Formula & Space group & System & Theory & Remark & Formation energy [eV] \\
\hline
As2GaIn3P2 & Pmm2 & neutral arsenic vacancy (next to 4 In), relative to the pure elements, supercell of 32 atoms & r2SCAN meta-GGA & doubtful: it includes the strain energy of another functional's geometry & 2.56 \\
Pb2SeTe & R-3m & neutral Pb vacancy, 28-atom cell, from the pure elements & DFT (PBEsol) & doubtful & 1.86 \\
Hf2IPSi2 & P4mm & neutral silicon vacancy, relative to the pure elements, supercell of 24 atoms & DFT (PBE) & doubtful: it includes the strain energy of another functional's geometry & 2.08 \\
schafarzikite-type O4Sb2Zn & - & neutral oxygen vacancy (next to 2 Sb and 1 Zn), relative to the pure elements, supercell of 28 atoms & DFT-LDA & doubtful: it includes the strain energy of another functional's geometry & 3.62 \\
indium gallium antimonide InGa3Sb4 & P-43m & neutral antimony vacancy, relative to the pure elements, supercell of 32 atoms & PBE+D3(BJ) & doubtful: it includes the strain energy of another functional's geometry & 2.42 \\
gallium aluminum phosphide GaAl2P3 & P3m1 & neutral aluminum vacancy (site 1 of 2), relative to the pure elements, supercell of 24 atoms & DFT-LDA & doubtful: it includes the strain energy of another functional's geometry & 5.10 \\
Mg2N4SiSn & I-4 & neutral antisite magnesium on the silicon sublattice, relative to the pure elements, supercell of 40 atoms & DFT (PBE) & doubtful: it includes the strain energy of another functional's geometry & 5.67 \\
Ge2Si3 & R3m & neutral germanium vacancy (site 1 of 4), 40-atom host supercell, Ge-rich regime & DFT (PBEsol) & doubtful: it includes the strain energy of another functional's geometry & 3.32 \\